When PbSbO2I (P21/m) is calculated with HSE06, the volume is 25.0 Å³ per atom. We ran PBEsol on cubic TiRhCuAl (F-43m) (remark: without LO-TO splitting) and found that its top optical phonon is 300 cm⁻¹. We ran PET-OMAD-S+D3(BJ) (machine-learned potential) on monoclinic CaCdAg4S4 (C2/m) and found that its bulk modulus is 81 GPa. When InGaAl2Sb2As2 (Cm) is calculated with PET-OMat-S (machine-learned potential), the energy of formation is -0.23 eV per atom.